Computed values

monoclinic Ga2La5 (C2/c), (001) face, 8.7 Å slab by vdW-DF-cx → density of states within about 0.2 eV of the Fermi energy 1.162 states/eV per atom
orthorhombic PdHfSi2 (Pmc21), (010) face, 7.0 Å slab by EV93 → density of states within about 0.2 eV of the Fermi energy 0.710 states/eV per atom
monoclinic InTi3N (C2/m), (100) face, 4.4 Å slab by HSE06 → density of states within about 0.2 eV of the Fermi energy 0.552 states/eV per atom
orthorhombic platinum monosilicide, (110) face, 9.1 Å slab by r2SCAN → density of states within about 0.2 eV of the Fermi energy 0.302 states/eV per atom
rhombohedral Bi2YLa (R-3m), (11-20) face, 6.8 Å slab by TM → density of states within about 0.2 eV of the Fermi energy 0.540 states/eV per atom
tetragonal Pd4RhFe4 (I4/mmm) by PBEsol → density of states within about 0.2 eV of the Fermi energy 1.130 states/eV per atom, DOS spin polarization near EF -57.68 %, maximum site-projected spin moment 2.941 Bohr magnetons
tetragonal SnAgBa (P4/nmm), (100) face, 12.2 Å slab by PBEsol (remark: doubtful) → density of states within about 0.2 eV of the Fermi energy 0.553 states/eV per atom
tetragonal InLaMgSr (P4mm), (110) face, 11.1 Å slab by PBEsol → density of states within about 0.2 eV of the Fermi energy 1.012 states/eV per atom
Rh2In3 (P-3m1), (0001) surface, 10.9 Å film by r2SCAN → density of states within about 0.2 eV of the Fermi energy 0.525 states/eV per atom
VHfTaC3 (I4mm), (100) surface, 9.4 Å film by r²SCAN+rVV10 → density of states within about 0.2 eV of the Fermi energy 0.351 states/eV per atom
cubic InZnScMg (F-43m), (110) face, 12.0 Å slab by PBEsol (remark: doubtful) → density of states within about 0.2 eV of the Fermi energy 0.473 states/eV per atom
monoclinic Ti2Se (C2/m), (001) face, 9.1 Å slab by r²SCAN+SOC → density of states within about 0.2 eV of the Fermi energy 0.830 states/eV per atom
cubic NiSeS (P213), (001) face, 8.5 Å slab by r²SCAN+rVV10 → density of states within about 0.2 eV of the Fermi energy 0.631 states/eV per atom
Sc4FeRh3 (I4/mmm), (100) surface, 8.9 Å film by PBEsol → density of states within about 0.2 eV of the Fermi energy 0.823 states/eV per atom, DOS spin polarization near EF -32.33 %, maximum site-projected spin moment 2.156 Bohr magnetons
monoclinic RhIrW (P21/m) by HSE06 → density of states within about 0.2 eV of the Fermi energy 0.477 states/eV per atom
tetragonal CoScC2 (P4/nmm), (100) face, 15.0 Å slab by HSE06 → density of states within about 0.2 eV of the Fermi energy 0.142 states/eV per atom